DFT results

Pt(CH$_{3}$)(CO)$_{2}$* → Pt(CO)$_{2}$* + CH$_{3}$* on Pt(111) was studied in rev-vdW-DF2 (remark: the barrier may be too low, as DFT didn't follow the whole path; an earlier saddle may be higher), where its d(Pt–C) at the transition state for the bond being cleaved equals 2.73 Å, its absolute value of the transition-state imaginary frequency, frozen slab equals 95 cm-1, its q$_{ads}$(TS), net Bader charge equals 0.09 e and its ΔZPE‡ (forward) equals 0.00 eV.